{"formula": "Si₃Ge (space group P-4m2) in which As replaces 6.25% of the Ge atoms (7.5×10²⁰ cm⁻³)", "case": "ordered alloy, periodically repeated neutral dopants, lattice constants fixed at the undoped r2SCAN values, no SOC", "xc": "LAK on r2SCAN geometries", "remark": "not checked against measurements", "number of free electrons per dopant": 1}
{"formula": "GaAs (F-43m) with Ge on 3.12% of the Ga sites (6.9×10²⁰ cm⁻³)", "case": "periodic array of neutral dopants, at the undoped r2SCAN lattice, no spin-orbit coupling", "xc": "LAK on r2SCAN geometries", "remark": "not checked against measurements; one dopant per cell can't show mixed charge states", "number of free electrons per dopant": 1}
{"formula": "SiGe (F-43m) with Bi on 0.926% of the Si sites (2.2×10²⁰ cm⁻³)", "case": "ordered alloy, periodic array of neutral dopants, at the undoped r2SCAN lattice, no spin-orbit coupling", "xc": "LAK on r2SCAN geometries", "remark": "not checked against measurements", "number of free electrons per dopant": 1}
{"formula": "Ge:Sb (Fd-3m, 3.12 at.% substitutional, N_Sb = 1.4×10²¹ cm⁻³)", "case": "periodic dopants in the neutral charge state, undoped r2SCAN lattice vectors, spin-orbit effects omitted, bottom of the conduction band taken at L", "xc": "LAK on r2SCAN geometries", "remark": "not checked against measurements", "number of free electrons per dopant": 1}
{"formula": "Bi-doped SiGe (F-43m, 3.7×10²⁰ cm⁻³, 1.56% of Ge sites substituted)", "case": "ordered alloy, periodically repeated neutral dopants, lattice constants fixed at the undoped r2SCAN values, no SOC", "xc": "TASK on r2SCAN geometries", "remark": "not checked against measurements", "number of free electrons per dopant": 1}
{"formula": "ZnO (P63mc) with I on 6.25% of the O sites (2.6×10²¹ cm⁻³)", "case": "periodic array of neutral dopants, at the undoped r2SCAN lattice, no spin-orbit coupling", "xc": "HSE06 on r2SCAN geometries", "remark": "not checked against measurements", "number of free electrons per dopant": 1, "theoretical band gap of the undoped host [eV]": 2.514}
{"formula": "SiGe (F-43m) with Bi on 3.7% of the Ge sites (8.7×10²⁰ cm⁻³)", "case": "ordered alloy, periodic array of neutral dopants, at the undoped r2SCAN lattice, no spin-orbit coupling", "xc": "HSE06 on r2SCAN geometries", "remark": "not checked against measurements", "number of free electrons per dopant": 1, "theoretical band gap of the undoped host [eV]": 1.100}
{"formula": "InGaZnO4 (R3m) with F on 6.25% of the O sites (3.1×10²¹ cm⁻³)", "case": "crystal with Ga and Zn in separate layers, periodic array of neutral dopants, site beside 1 Ga and 3 Zn, at the undoped r2SCAN lattice, site symmetry 3m, no spin-orbit coupling", "xc": "r²SCAN", "remark": "not checked against measurements; another form is close in energy, and other methods may prefer it", "number of free electrons per dopant": 1}
{"formula": "InGaZnO₄ (space group R3m) with 6.25% Sb substitution on the Zn sublattice (7.7×10²⁰ cm⁻³)", "case": "layered Ga/Zn ordering, periodically repeated neutral impurities of C_s symmetry, r2SCAN lattice of the pure host crystal, spin-orbit coupling not included", "xc": "LAK on r2SCAN geometries", "remark": "not checked against measurements; one dopant per cell can't show mixed charge states", "number of free electrons per dopant": 1}
{"formula": "3C-SiC (F-43m) with As on 6.25% of the Si sites (3.0×10²¹ cm⁻³)", "case": "periodic array of neutral dopants, at the undoped r2SCAN lattice, no spin-orbit coupling", "xc": "HSE06 on r2SCAN geometries", "remark": "not checked against measurements", "number of free electrons per dopant": 1, "theoretical band gap of the undoped host [eV]": 2.223}
{"formula": "P42/mnm phase of SnO₂ containing 1.7×10²¹ molybdenum atoms per cm³ in place of 6.25% of its tin atoms", "case": "neutral dopants arranged periodically, fixed undoped r2SCAN cell, without spin-orbit interaction", "xc": "r²SCAN", "remark": "not checked against measurements; one dopant per cell can't show mixed charge states; dopant states pin the Fermi level, so the carrier count is an estimate", "number of free electrons per dopant": 0.03}
{"formula": "3C-SiC:As (F-43m, [As] = 1.8×10²¹ cm⁻³, 3.7% of Si sites)", "case": "neutral dopants arranged periodically, fixed undoped r2SCAN cell, without spin-orbit interaction", "xc": "TASK on r2SCAN geometries", "remark": "not checked against measurements", "number of free electrons per dopant": 1}
{"formula": "ZnO (space group P6_3mc) doped with 5.9×10²⁰ cm⁻³ of F replacing 1.39% of the O atoms", "case": "neutral dopants arranged periodically, fixed undoped r2SCAN cell, without spin-orbit interaction", "xc": "r²SCAN", "remark": "not checked against measurements", "number of free electrons per dopant": 1}
{"formula": "Br-doped β-Ga₂O₃ (C2/m, 5.56% of O sites substituted, 3.2×10²¹ cm⁻³)", "case": "periodic array of neutral dopants, site beside 3 Ga (1 of them tetrahedral), at the undoped r2SCAN lattice, no spin-orbit coupling", "xc": "r²SCAN", "remark": "not checked against measurements; forms that distort the whole host were lower", "number of free electrons per dopant": 1}
{"formula": "ZnO (P63mc) with F on 2.78% of the O sites (1.2×10²¹ cm⁻³)", "case": "periodic array of neutral dopants, at the undoped r2SCAN lattice, no spin-orbit coupling", "xc": "TASK on r2SCAN geometries", "remark": "not checked against measurements", "number of free electrons per dopant": 1}
{"formula": "InGaZnO₄ (space group R3m) with 6.25% Zr substitution on the In sublattice (7.7×10²⁰ cm⁻³)", "case": "crystalline, separate Ga and Zn layers, periodic dopants (q = 0), undoped r2SCAN cell, w/o SOC", "xc": "LAK on r2SCAN geometries", "remark": "not checked against measurements", "number of free electrons per dopant": 1}
{"formula": "Ge (Fd-3m) with As on 1.85% of the Ge sites (8.1×10²⁰ cm⁻³)", "case": "periodic array of neutral dopants, at the undoped r2SCAN lattice, no spin-orbit coupling, conduction band edge taken at L", "xc": "r²SCAN", "remark": "not checked against measurements", "number of free electrons per dopant": 1}
{"formula": "ZnO (space group P6_3mc) doped with 8.8×10²⁰ cm⁻³ of F replacing 2.08% of the O atoms", "case": "neutral dopants arranged periodically, fixed undoped r2SCAN cell, without spin-orbit interaction", "xc": "HSE06 on r2SCAN geometries", "remark": "not checked against measurements", "number of free electrons per dopant": 1, "theoretical band gap of the undoped host [eV]": 2.513}
{"formula": "Ge (Fd-3m) doped with 1.85 at.% substitutional Bi (8.1×10²⁰ cm⁻³)", "case": "periodic dopants in the neutral charge state, undoped r2SCAN lattice vectors, spin-orbit effects omitted, bottom of the conduction band taken at L", "xc": "HSE06 on r2SCAN geometries", "remark": "not checked against measurements", "number of free electrons per dopant": 1}
{"formula": "Ge (Fd-3m) doped with 1.56 at.% substitutional As (6.8×10²⁰ cm⁻³)", "case": "periodic dopants in the neutral charge state, undoped r2SCAN lattice vectors, spin-orbit effects omitted, bottom of the conduction band taken at L", "xc": "TASK on r2SCAN geometries", "remark": "not checked against measurements", "number of free electrons per dopant": 1}
{"formula": "titanium-doped R3m InGaZnO₄ with a dopant concentration of 1.4×10²¹ cm⁻³ (11.1% of the zinc sites)", "case": "crystalline, separate Ga and Zn layers, periodic dopants (q = 0), undoped r2SCAN cell, w/o SOC", "xc": "r²SCAN", "remark": "not checked against measurements; one dopant per cell can't show mixed charge states; dopant states pin the Fermi level, so the carrier count is an estimate", "number of free electrons per dopant": 1.18}
{"formula": "InGaZnO4 (R3m) with F on 2.78% of the O sites (1.4×10²¹ cm⁻³)", "case": "crystal with Ga and Zn in separate layers, periodic array of neutral dopants, site beside 1 Ga and 3 Zn, at the undoped r2SCAN lattice, site symmetry m, no spin-orbit coupling", "xc": "r²SCAN", "remark": "not checked against measurements; another form is close in energy, and other methods may prefer it", "number of free electrons per dopant": 1}
{"formula": "3C-SiC:Bi (F-43m, [Bi] = 1.8×10²¹ cm⁻³, 3.7% of Si sites)", "case": "neutral dopants arranged periodically, fixed undoped r2SCAN cell, without spin-orbit interaction", "xc": "r²SCAN", "remark": "not checked against measurements", "number of free electrons per dopant": 1}
{"formula": "heavily oxygen-doped GaN (P63mc, 6.25% of the nitrogen replaced, 2.7×10²¹ dopant atoms/cm³)", "case": "neutral dopants arranged periodically, fixed undoped r2SCAN cell, without spin-orbit interaction", "xc": "HSE06 on r2SCAN geometries", "remark": "not checked against measurements", "number of free electrons per dopant": 1, "theoretical band gap of the undoped host [eV]": 3.199}
{"formula": "4H polytype of SiC (P6₃mc) in which arsenic occupies 1.56% of the carbon sites (7.6×10²⁰ dopants per cm³)", "case": "charge-neutral periodic doping, hexagonal site bonded to 4 silicon atoms, cell fixed to the undoped r2SCAN lattice, dopant site symmetry 3m, no spin-orbit interaction", "xc": "HSE06 on r2SCAN geometries", "remark": "not checked against measurements; another form is close in energy, and other methods may prefer it", "number of free electrons per dopant": 1}
{"formula": "InP (F-43m) with S on 3.7% of the P sites (7.3×10²⁰ cm⁻³)", "case": "periodic array of neutral dopants, at the undoped r2SCAN+rVV10 lattice, no spin-orbit coupling", "xc": "r²SCAN", "remark": "not checked against measurements", "number of free electrons per dopant": 1}
{"formula": "SiGe (F-43m) with Bi on 3.12% of the Ge sites (7.3×10²⁰ cm⁻³)", "case": "ordered alloy, periodic array of neutral dopants, at the undoped r2SCAN lattice, no spin-orbit coupling", "xc": "r²SCAN", "remark": "not checked against measurements", "number of free electrons per dopant": 1}
{"formula": "heavily bromine-doped ZnO (P63mc, 2.78% of the oxygen replaced, 1.2×10²¹ dopant atoms/cm³)", "case": "neutral dopants arranged periodically, fixed undoped r2SCAN cell, without spin-orbit interaction", "xc": "r²SCAN", "remark": "not checked against measurements", "number of free electrons per dopant": 1}
{"formula": "Sn-doped In₂O₃ (Ia-3, 6.25% of In sites substituted, 1.9×10²¹ cm⁻³)", "case": "ordered neutral dopants, site CN = 6 (O neighbors), undoped-host lattice (r2SCAN), site sym. -3, w/o SOC", "xc": "HSE06 on r2SCAN geometries", "remark": "not checked against measurements; another form is close in energy, and other methods may prefer it", "number of free electrons per dopant": 1}
{"formula": "Si-doped GaAs (F-43m, 6.9×10²⁰ cm⁻³, 3.12% of Ga sites substituted)", "case": "neutral dopants arranged periodically, fixed undoped r2SCAN cell, without spin-orbit interaction", "xc": "r²SCAN", "remark": "not checked against measurements", "number of free electrons per dopant": 1}
{"formula": "Si (Fd-3m) doped with 1.85 at.% substitutional Sb (9.2×10²⁰ cm⁻³)", "case": "neutral dopants arranged periodically, fixed undoped r2SCAN cell, without spin-orbit interaction", "xc": "r²SCAN", "remark": "not checked against measurements", "number of free electrons per dopant": 1}
{"formula": "P42/mnm phase of SnO₂ containing 1.7×10²¹ arsenic atoms per cm³ in place of 6.25% of its tin atoms", "case": "neutral dopants arranged periodically, fixed undoped r2SCAN cell, without spin-orbit interaction", "xc": "TASK on r2SCAN geometries", "remark": "not checked against measurements", "number of free electrons per dopant": 1}